| formula | space group | theory | remark | electron effective mass [m_e] |
|---|---|---|---|---|
| ordered ReAs$_{1.5}$P$_{2.5}$ | P1, no. 1 | HISS | - | 0.26 |
| AgMg$_{2}$GaSe$_{4}$ | I-42m, no. 121 | r2SCAN | - | 0.17 |
| CsLiSeO$_{4}$ | F-43m, no. 216 | MN15-L | - | 0.94 |
| ordered ZnSn$_{0.5}$Si$_{0.5}$Sb$_{0.5}$P$_{1.5}$ | P1, no. 1 | PBEsol | doubtful | 0.32 |